First-principles data

Formula; Symmetry; System; Functional; Result
BiTiF6; R-3; +1.5% uniaxial strain along [0001], other dimensions held; DFT-PBEsol; computed bandgap 0.00 eV
Cd2Hg3S2Te3; Imm2; at 4.5 GPa; DFT (r2SCAN); near-Fermi-level density of states (DOS, window half-width ≈ 0.2 eV) 0.323 states/eV per atom